Calculated properties

Task: estimate the r2SCAN+D4 result for (C5H10PN)(CH2PN) in P1.
Answer: density 1.22 g/cc and formation energy with respect to competing phases 256 meV per atom